DFT results

GeCl2 in C2/c was studied in mBJ, where its band gap calculated with the modified Becke–Johnson potential equals 2.89 eV.
Li2VO2N in Cmc2_1 was studied in mBJ, where its band gap calculated with the modified Becke–Johnson potential equals 2.89 eV.